Computed values

Within r²SCAN, Nb2FeNi9 (P4/mmm) is found to have a formation energy of -0.15 eV/atom.